- MAX-phase chromium germanium carbide: PBEsol calculated band gap 0.00 eV [experimental value: band gap 0 eV (Cr2AlC type, a metal, no gap)]
- MnLi10O6 in Pc: r²SCAN+U largest atomic magnetic moment 3.78 Bohr magnetons, magnetic polarization J 0.00 T, energy by which FM order is favored over the best competing order -172 meV per magnetic atom